First-principles data

## C4H5ClN2O4 (P21/c)
r²SCAN+rVV10 results
remark: doubtful
conduction-band effective mass: 6.59 m₀

## C18H14O2S2 (P-1), at 4 GPa
r²SCAN+D3(BJ)-ATM results
remark: doubtful
conduction-band effective mass: 0.91 m₀

## C6H3F3 (C2/c)
r²SCAN+D3(BJ)+SOC results
conduction-band effective mass: 3.04 m₀

## InAlCuAgSe4 (I-4)
HSE03 results
conduction-band effective mass: 0.12 m₀

## C12H8AgN5O3 (C2)
LDA results
conduction-band effective mass: 2.51 m₀

## Cu2CdSiSe2Te2 (C2), -1% uniaxial strain along [001]
PBEsol results
conduction-band effective mass: 0.06 m₀

## CAl4I6O (R3m)
LDA results
conduction-band effective mass: 0.73 m₀

## Pb7STe6 (C2/m), +1% biaxial strain in the (001) plane
PBEsol results
conduction-band effective mass: 0.17 m₀

## Mg2Pb5S5Se2 (Cm), -3% uniaxial strain along [010], other dimensions held
r2SCAN results
conduction-band effective mass: 0.26 m₀

## AlCsTe2 (C2/c)
PBEsol+D3(BJ) results
conduction-band effective mass: 0.67 m₀

## PdKCsSe2 (Imm2)
r2SCAN results
conduction-band effective mass: 0.75 m₀

## beryllium diphosphide (P21/c), at 5 GPa
HSE06 results
remark: doubtful
conduction-band effective mass: 0.39 m₀

## cubic perovskite strontium tin oxide, -1.5% biaxial strain in the (111) plane
HSE06 results
conduction-band effective mass: 0.24 m₀

## Ba5Sb2OSe (P4/mmm)
MS-B86bl results
conduction-band effective mass: 0.26 m₀

## C8H20Cu2I2N4S4 (P-1), at 1 GPa
HSE06+D3(BJ) results
remark: doubtful: the cell may not be fully relaxed
conduction-band effective mass: 9.08 m₀

## Ga2Al4P3As3 (Pm)
r2SCAN results
conduction-band effective mass: 0.34 m₀